## Nb2NiBi [P21/m], (010) biaxial strain, ε = +1%
DFT (LDA) results
density of states within about 0.2 eV of the Fermi energy: 0.854 states/eV per atom

## Sr2HgAsSb [Cmc21], (001) biaxial strain, ε = -0.5%
DFT-HSE06 results
unit-cell edge length a: 4.585 Å
b-axis lattice constant: 16.91 Å
c-axis length: 8.027 Å
density: 6.111 g/cm^3
mean NN distance: 2.930 Å
distance from mercury to the closest atom in its first coordination shell: 2.747 Å

## ScHfCoZn [P4mm], FM state
vdW-DF-cx results
remark: doubtful
net magnetic moment μ: 0.05 μB per atom

## C8H21NO4Se [P-1]
rVV10 results
remark: doubtful
orientationally averaged effective hole mass (harmonic average): 3.636 m_e

## Hf3BN2 [Immm]
DFT-r2SCAN results
unit-cell edge length a: 3.266 Å
b-axis lattice constant: 4.596 Å
c-axis length: 9.800 Å
density: 12.96 g/cm^3
mean NN distance: 2.298 Å

## Pb6S2SeTe3 [Pmmm], (001) biaxial strain, ε = -0.75%
DFT-r2SCAN results
average volume per atom: 31.2 A^3/atom

## Pb2SeTe [R-3m]
DFT-HSE06 results
ΔE relative to the Imma configuration: -13.59 meV/atom

## Y2AsBi [P4/mmm]
DFT-PBEsol results
average volume per atom: 27.1 A^3/atom

## CuGaTeS [Cc], (001) biaxial strain, ε = +1%
DFT-HSE06 results
unit-cell edge length a: 8.156 Å
b-axis lattice constant: 8.159 Å
c-axis length: 6.820 Å
density: 5.263 g/cm^3
mean NN distance: 2.399 Å
distance from copper to the closest atom in its first coordination shell: 2.333 Å

## TiPt9Cu2 [I4/mmm], I4/mmm chemical order, 56% hetero-pairs
BEEF-vdW results
remark: doubtful: it includes the strain energy of another functional's geometry
ΔE relative to the P4/mmm configuration: -2.133 meV/atom

## Ca2GaO3Br [P4/nmm], at 9 GPa
DFT-PBEsol results
orientationally averaged effective hole mass (harmonic average): 1.333 m_e

## RbOsOBr4 [C2/m], in the KOsOBr4 lattice
r2SCAN+D3(BJ) results
mean NN distance: 2.436 Å
average distance from the Rb site to its 8 nearest neighbors: 3.348 Å